First-principles data

Formula; Symmetry; System; Functional; Remark; Result
alpha-quartz SiO2; P3221; interstitial C, charge +2, atom: Si with 3 O at 1.56 to 1.78 Å, 1 C at 1.88 Å and 1 Si at 2.46 Å, part of the defect; r²SCAN; metastable, as the same atoms form a lower defect; "net Bader charge on Si in the ground state 3.09 e; change in Si Bader charge relative to the perfect crystal -0.14 e"
silicon (100) surface in the 2×1 reconstruction with one hydrogen atom bonded to each dimer atom; -; "surface Si atom (bonded to 3 Si; 2.7 Å below the adsorbate-free surface's top heavy atom; one of 2 alike) beside intact adsorbed CH2, coverage 0.85 per nm²"; r2SCAN on r2SCAN+rVV10 geometries; "at best metastable, as a reacted form is lower; a bond of the surface opens; less sure, as electrons probably drifted into a level that the hole pulls down"; "Si Bader charge (core-hole state, incl. hole charge) -1.36 e; spin magnetic moment localised on the silicon site with the core-level vacancy present 0.02 Bohr magnetons"